{"compound": "a-InGaZnO₄", "system": "O atom (neighbours In at 2.06 Å (which has 4 O), Zn at 2.16 Å (5 O), In at 2.21 Å (6 O), In at 2.24 Å (6 O)), defect-free, melt-quenched sample 8", "method": "r2SCAN meta-GGA", "remark": "not checked against measurements; a learned potential made the glass", "initial-state O 1s binding-energy shift (relative to its element's mean in the defect-free film) [eV]": -0.17}